First-principles data

Heusler Fe2MnSi; r2SCAN meta-GGA; mean CLTE (1000 K): 11.2 10⁻⁶/K; mean CLTE (1300 K): 11.5 10⁻⁶/K
ordered Mg0.75Hg0.25O (Pmn21, No. 31); r2SCAN meta-GGA (remark: without LO-TO splitting); highest optical phonon frequency at Γ: 578 1/cm
SrCa5Se6 (C2/m), electrons; HSE06 + spin-orbit coupling; thermopower at 600 K for a doping level of 1e+18 cm⁻³: -579 μV/K; thermopower at 600 K for a doping level of 1e+19 cm⁻³: -381 μV/K; thermopower at 600 K for a doping level of 1e+20 cm⁻³: -192 μV/K; thermopower at 600 K for a doping level of 1e+21 cm⁻³: -53 μV/K
CdSe (Fm-3m), holes; r²SCAN + spin-orbit coupling (remark: The undoped crystal's own electrons and holes change the coefficient by 10 μV/K or more up to 10²⁰ per cm³ at 300 K, up to 10²¹ at 600 K and up to 10²¹ at 900 K, and the second set's often at heavier doping and lower temperature too. Those values hang on the overlap, and on giving electrons and holes the same relaxation time. r2SCAN can close a real gap. HSE06 gives these bands a gap of 0.27 eV); thermopower at 900 K for a doping level of 1e+18 cm⁻³: 18 μV/K; thermopower at 900 K for a doping level of 1e+19 cm⁻³: 23 μV/K; thermopower at 900 K for a doping level of 1e+20 cm⁻³: 70 μV/K; thermopower at 900 K for a doping level of 1e+21 cm⁻³: 186 μV/K